P42/nmc tetragonal HfO2, In on 6.25% of cation sites, compensating O vacancies on 1.56% of O sites, εxx = εyy = 0% referred to the polar phase's (001) plane, this phase's own lowest-energy orientation, one SQS realization, Hf30In2O63
functional: r2SCAN+rVV10
remark: the tetragonal cell is distorted, and is tetragonal only on average
mean Born effective charge of In: 3.52 e
mean Born effective charge of Hf: 5.19 e
mean Born effective charge of O: -2.58 e